DFT results

crystal  space group  system  functional  strain-induced change in total energy [meV atom⁻¹]  ⟨σ∥⟩ (tension positive) [GPa]
IrRh5Al8  P2/m  +1.5% biaxial strain in the (001) plane  PET-OMat-S (machine-learned potential)  5.211  3.633